Simulation summary

[r2SCAN + SOC] Ca3SbAs in Pmmn, valence-band holes (remark: The undoped crystal's own electrons and holes change the coefficient by 10 μV/K or more up to 10¹⁸ per cm³ at 900 K, and the second set's often at heavier doping and lower temperature too. Those values hang on the gap, and on giving electrons and holes the same relaxation time. r2SCAN usually makes a gap too narrow. HSE06 gives these bands a gap of 1.19 eV): peak τ-scaled power factor σS²/τ at room temperature = 4.7 ×10¹⁰ W/(m K² s), peak τ-scaled power factor σS²/τ at 600 K = 10 ×10¹⁰ W/(m K² s), peak τ-scaled power factor σS²/τ at 900 K = 16 ×10¹⁰ W/(m K² s)